{"formula": "C2H6 adsorbed on the clean La2O3(0001) surface of the hexagonal phase", "case": "intact molecule, surface coverage 0.83 nm^-2", "xc": "r2SCAN+rVV10", "d_min(C_ads-La_surf) [Å]": 3.34, "largest change in carbon-hydrogen bond length on adsorption [Å]": 0.004, "maximum adsorption-induced C–C bond length change [Å]": -0.001}